Calculated properties

scalar-relativistic r2SCAN predicts that the V–Sr pair (neutral atoms, isolated) (head-on impact, CM-frame energies, lowest electronic state obtained) (remark: not checked against measurements) has a r_min(E = 1000 eV) of 0.570 angstrom and a r_min(E = 3000 eV) of 0.3924 angstrom.

B2GP-PLYP-D3(BJ)//ωB97X-D3(BJ) predicts that the gas-phase dissociative electron attachment e⁻ + TaCl3(OMe) → TaCl3⁻ + OCH3 (remark: not checked against measurements; a ground state's spin is unsure) has an E_th (thermochemical, 0 K) of 3.39 eV.

RPBE//rev-vdW-DF2 gives AlH₂(acac)* → AlH₂* + acac* on Ir(111) (acac: acetylacetonate) (remark: this method puts whole depositions too far uphill; a bond is so stretched that an adsorbate may be little more than its pieces) a surface reaction energy ΔE, each adsorbate in its own cell of 2.29 eV.

hybrid DFT (HSE06) predicts that Cu on Zr's site in monoclinic ZrO2 in P21/c (charge +1, spin 1, about C1 symmetry, nucleus: Zr with 7 O at 2.04 to 2.36 Å, 2.36 Å from the atom with the most spin) (remark: a lower, rearranged state exists) has a ∫(ρ↑ − ρ↓) dV over the atom's Voronoi cell of -0.017 electrons, a site-projected net spin of s character (PAW sphere) of -0.003 electrons, a PAW-sphere p spin population of the atom of -0.001 electrons and a d contribution to the site's PAW-sphere spin magnetisation of -0.014 electrons.

HSE06-D3(BJ)//r2SCAN+rVV10 predicts that the reaction O-[C3H9Si]* + HfCp(OMe)3 → O-Hf(C5H5)(OMe)2* + [C3H9Si]OMe (HfCp(OMe)3 = (cyclopentadienyl)trimethoxohafnium) at a full inhibitor layer of (dimethylamino)trimethylsilane (bound by SiMe3(NMe2) + H* → SiC3H9* + C2H7N; 2.8 per nm²), less one molecule per cell, on OH-terminated amorphous SiO₂ (4.1 OH nm⁻²) (1.45 nm² surface unit cell) (remark: not checked against measurements; one patch of a glass that a learned potential made; the slab has a lower form) has a reaction energy to the adsorbed products, relative to the separated reactants of 0.06 eV.

RPBE//rev-vdW-DF2 gives an adlayer of CO on Mo(111) (1.2 nm² cell) (remark: the surface itself rearranges; at best metastable in rev-vdW-DF2; lies above a mixture of thinner and denser layers in rev-vdW-DF2) a coverage-averaged adsorption energy at 18.3/nm², per adsorbate, negative when stable of -0.33 eV.

DFT (r2SCAN) gives Ca1 F2 in Fm-3m (CaF2 prototype, tensile axis ∥ [100], all other σ_ij = 0) (remark: past the first instability in r2SCAN) a minimum eigenvalue of the acoustic tensor at 12.5% tensile strain of 13.8 GPa, a minimum eigenvalue of the acoustic tensor at 15% tensile strain of 8.5 GPa, a minimum eigenvalue of the acoustic tensor at 17.5% tensile strain of 2.9 GPa, a minimum eigenvalue of the acoustic tensor at 27.5% tensile strain of -19.1 GPa and a minimum eigenvalue of the acoustic tensor at 42.5% tensile strain of -42.7 GPa.

DFT (r2SCAN) predicts that Hf2 S1 in P6₃/mmc (after r2SCAN structural relaxation) has an average Fermi velocity of 4.42 ×10⁵ m/s.